Calculated properties

At the MACE-MPA-0 (machine-learned potential) level, Ni3In (Pm-3m) (+1.2% uniaxial strain along [001]) shows a mean atomic volume of 13.1 Å³ per atom.